formula  space group  case  functional  remark  result
Al(CH3)3* → Al(CH3)2* + CH3* on Mo(321) precovered with 6.3 Br atoms/nm²  -  1.11 nm² of surface per periodic cell  r²SCAN+rVV10//rev-vdW-DF2  the same calculation in rev-vdW-DF2 missed its lab check on clean surfaces' barriers  transition-state energy referenced to the vapour-phase reactant -0.80 eV
GaSb  F-43m  compression ∥ [100], all other σij = 0  r²SCAN  -  E_strain at 0.8% compressive strain 0.4 meV per atom; E_strain at 2% compressive strain 2.3 meV per atom; E_strain at 4% compressive strain 9.0 meV per atom; E_strain at 6% compressive strain 19.9 meV per atom; E_strain at 8% compressive strain 34.7 meV per atom; E_strain at 10% compressive strain 52.9 meV per atom
nitrogen incorporated in place of oxygen in an amorphous Ga-Zn-O network (Ga-to-Zn ratio of 5 to 1)  -  site mean  r²SCAN  a learned potential made the glass; not checked against measurements, and a related check on crystals missed  transition level ε(+/−) measured from the VBM 0.90 eV
Al_6 on OH-covered monoclinic HfO2(-111) (terminal OH: 2.3 nm⁻², bridging OH: 2.3 nm⁻²)  -  lowest-energy 2D structure, lying flat  r²SCAN+rVV10  the flat form isn't level  d_min(Al-Al) in the cluster 2.50 Å; shortest bond length to surface O 1.83 Å; μ_spin(cluster), Hirshfeld 0.0 Bohr magnetons; adhesion energy from a single-point free-cluster reference at the supported geometry (positive if bound) 5.23 eV
β-Si3N4(0001) with 6.0 NH2 and 6.0 NH per nm²  -  band of the antisymmetric N-H stretch of hydrogen-bonded NH2 bonded to Hf and Si (one mode per cell) at the reacting site after the step N-HfCl3* + N2H4 → N-HfCl2(NHNH2)* + HCl (earlier: HfCl4 binds at N-H and loses Cl as HCl), 1.5 nm² cell  r²SCAN+rVV10  not checked against measurements; the product may have lower forms  IR intensity per cell from the dynamic dipole normal to the surface 0.1 km/mol
AlAs (F-43m) with 6.25% of the Al atoms replaced by Sn (1.4×10²¹ cm⁻³)  -  neutral dopants on a regular lattice, r2SCAN cell of the dopant-free crystal  r²SCAN  not checked against measurements  Δ_SOC(EF − EC) for the undoped host with rigid bands at the same electron concentration n 0.000 eV
diamond cubic Si  -  pair made of substitutional Au and substitutional Ga, q = -1, S = 1/2, approximate Cs symmetry  HSE  -  total spin-up minus spin-down population of the Au atoms 0.18 electrons; total spin-up minus spin-down population of the Ga atoms 0.01 electrons; total spin-up minus spin-down population of the Si atoms 0.81 electrons
amorphous Ga-Zn oxide (Ga:Zn = 1:2)  -  Zn atom (with a share of the trapped electrons; neighbours O at 1.88 and 2.01 Å; nearest metal Ga at 2.34 Å; 1.53 Å from the defect) at an O vacancy (charge 0; the missing O was bonded to 2 Ga and 1 Zn; nearest metals Zn at 1.5 Å, Ga at 1.9 Å, Ga at 2.4 Å, Ga at 2.9 Å and Zn at 3.2 Å)  HSE06 on r²SCAN geometries  such values missed their lab check; a learned potential made the glass; includes a lasting rearrangement of the glass  C_Q(⁶⁷Zn) 48.8 MHz; EFG asymmetry parameter η 0.36
bare Cu(110) surface  -  ordered monolayer of the carboxylic acid C7H6O2 (R-COOH → RCOO* + ½ H2, R = phenyl)  rev-vdW-DF2  this kind of calculation missed its lab check  surface coverage that minimizes the energy per molecule (out of 3.19, 3.72 and 4.46) 4.46 molecules/nm²
a-InGaZnO (In:Ga:Zn = 3:2:1)  -  Zn atom (bonded to 4 O; to 5 O without the defect; 3.69 Å from the defect) at an O vacancy (charge 0; the missing O was bonded to 1 In, 2 Ga and 1 Zn; nearest metals In at 1.6 Å, Ga at 1.6 Å, Ga at 2.7 Å, Zn at 3.1 Å and Ga at 3.2 Å)  r²SCAN  such values missed their lab check; a learned potential made the glass; the structure isn't a minimum in HSE06  C_Q(⁶⁷Zn) 23.4 MHz; EFG asymmetry parameter η 0.50
reaction RhCp(CO)2* → RhCp(CO)* + CO* on Rh(211)  -  -  r²SCAN+rVV10//rev-vdW-DF2  the same calculation in rev-vdW-DF2 missed its lab check; a bond is so stretched that an adsorbate may be little more than its pieces; the path may not begin at the reactant's pose; it probably has a faster way to split; the slab's lower magnetic state isn't used  forward barrier Ea,fwd, referenced to the adsorbed reactant 0.18 eV
reactant complex of the gas-phase protolysis MnCp2 + CH3C(O)OH → Mn(CH3C(O)O)Cp + CpH  -  sextet  PW6B95-D3(BJ)//ωB97X-D3(BJ)  not checked against measurements; a ground state's spin is unsure  298 K enthalpy referenced to the isolated reactants -27.7 kJ/mol
amorphous In-Ga-O with In:Ga = 1:2  -  O atom (bonded to 1 In and 3 Ga; 3.90 Å from the defect) at an O vacancy (charge 0; the missing O was bonded to 3 In and 1 Ga; nearest metals In at 1.7 Å, Ga at 2.1 Å, In at 2.3 Å, In at 2.4 Å and Ga at 3.0 Å)  r²SCAN  not checked against measurements; a learned potential made the glass; with the core hole its sign may differ  initial-state O 1s core-level binding energy shift relative to the O average in the defect-free film 0.51 eV; initial-state chemical shift of the O 1s XPS binding energy from the same atom's defect-free value 0.21 eV
reaction Ir(EtCp)(chd)* → Ir(cyclo[C(CHCH3)CHCHCHCH])(chd)* + H* on Ir(111) precovered with 5.6 CO per nm²  -  1.61 nm² cell, chd: 1,3-cyclohexadiene  optB88-vdW//rev-vdW-DF2  the same calculation in rev-vdW-DF2 missed its lab check on clean surfaces' barriers  forward barrier Ea,fwd, referenced to the adsorbed reactant 0.92 eV; ETS(covered) − ETS(clean), both relative to the gas phase 0.16 eV
amorphous In-Zn-O with In:Zn = 1:2  -  In atom (bonded to 6 O; 3.36 Å from the defect) at interstitial H (charge +1; as a hydroxyl; nearest metals Zn at 2.5 Å, In at 2.6 Å, Zn at 2.6 Å, Zn at 2.6 Å and In at 3.0 Å)  r²SCAN  such values missed their lab check, which had only other elements; a learned potential made the glass; includes a lasting rearrangement of the glass; the sign means little, as η is near 1  ¹¹⁵In C_Q -113 MHz; EFG asymmetry parameter η 0.99
Si dangling bond (backed by two Si and one O) with added Cl near the interface of SiO2 on Si0.75Ge0.25(001) strained to Si  -  at a depth of 0.8 Å in the Si0.75Ge0.25 from interface 2  r²SCAN  one site in one model; shallow levels aren't counted; a lower structure may be missing  equilibrium defect charge state across the full band gap of Si0.75Ge0.25 0.00 e